First-principles data

With r2SCAN with HSE06 band edges, we obtain for the Cd_Ge defect in chalcopyrite CdGeP2 (at the defect's most favorable μ limit) a formation energy (EF = Eg/2) of 1.20 eV. Calculations on the (100) surface of PrFe4Sb12 (space group Im-3) (ending in PrSb4 over 4 Sb) with DFT-r2SCAN yield an electron work function of 4.28 eV. With r2SCAN with HSE06 band edges, we obtain for the V_Zn defect in chalcopyrite ZnSiAs2 (remark: further charges may be stable) a number of singly occupied orbitals in the -1 charge state of 1 and a number of singly occupied orbitals in the -2 charge state of 0.00. With r2SCAN+rVV10 with HSE06 band edges, we obtain for the V_W defect in WS2 (space group P-6m2) (2h position, fractional coordinates 1/3, 2/3, 0.32) (remark: further charges may be stable) a zero-phonon line energy E_ZPL for capture of a hole by the defect with charge -2 of 1.02 eV, a Franck–Condon relaxation energy on hole trapping by the -2 charge state of 0.07 eV, an emission peak energy for radiative hole capture in charge state -2 of 0.95 eV and an emission linewidth at 300 K for hole capture by the -2 charge state of 0.14 eV. With DFT-r2SCAN, we obtain for the random-alloy phase of Ga0.733Ru0.267As (space group F-43m) a V/N of 22.2 A^3/atom. Calculations on the (100) face of L21 Ni2HfGa (terminated by 2 Ni over HfGa) with DFT-r2SCAN yield an electron work function of 4.53 eV. Calculations on the (010) face of BaZn2O3 (space group Immm) (terminated by BaZn2O3 over BaZn2O3, from the bulk band edges) with DFT-r2SCAN yield an ionization potential (IP) of 4.47 eV. Calculations on the random-alloy phase of Sn0.619S0.381O2 (space group P4_2/mnm) with DFT-r2SCAN (remark: The cell didn't keep the structure that is given, since its atoms moved up to 1.0 Å from their sites, so its values are those of a distorted form; Its mixing energy is beyond any such alloy's, so the calculation probably failed) yield a formation energy from the elements of -1.37 eV/atom. With r2SCAN+rVV10, we obtain for the (001) face of Cu2(OH)3Cl (space group P2_1/m) (terminated by Cl over H) a mean tensile surface stress (τ11 + τ22)/2 of 0.0 N/m. Calculations on the Pm_Ga defect in GaAlO3 (space group R32) with r2SCAN with HSE06 band edges (remark: further charges may be stable) yield a non-4f unpaired-electron count for net charge +1 of 1 and a non-4f unpaired-electron count for net charge 0 of 0.00. Calculations on the Ga_Si–Ga_Si complex in Si-I with DFT-HSE06 yield a total magnetisation (charge state 0) of 0 μB, a total magnetisation (charge state -1) of 1 μB and a total magnetisation (charge state -2) of 0 μB. With r2SCAN with HSE06 band edges, we obtain for Fe on Si's site in coesite (SiO2) (space group C2/c) (site 8f at 0.22 0.41 0.46) a ZPL (e⁻ capture at q = 0) of 5.11 eV, a reorganisation energy λ for electron capture by a centre of charge 0 of 1.12 eV, an average phonon energy for electron capture in charge state 0 of 108 meV, a lower bound to the Huang-Rhys S factor for electron capture at a centre in charge state 0 of 10.3, a classical ΔEb for nonradiative electron capture at charge 0 of 3.58 eV and a luminescence peak if a centre of charge 0 captures an electron radiatively of 4.00 eV. Calculations on the (110) face of A15 V3Ir (terminated by half a layer of V over V and Ir) with DFT-r2SCAN yield a mean tensile surface stress (τ11 + τ22)/2 of 2.2 N/m. Calculations on a Dy dopant on a Cu site in Cu2 Mg1 Se3 Si1 Te1 (space group #8) with r2SCAN with HSE06 band edges (remark: further charges may be stable) yield an emission linewidth at 300 K for hole capture by the 0 charge state of 0.39 eV. With r2SCAN+rVV10, we obtain for the (001) face of BaLaCuSe3 (space group Pnma) (terminated by Ba over Se) an E − E_VBM of occupied surface states of 0.19 eV and a mean tensile surface stress (τ11 + τ22)/2 of -0.6 N/m. With DFT-r2SCAN, we obtain for the (100) face of NiCoCr4S8 (space group F-43m) (terminated by Cr2S4 over Co, Cr2S4 and Ni) an electron work function of 5.82 eV.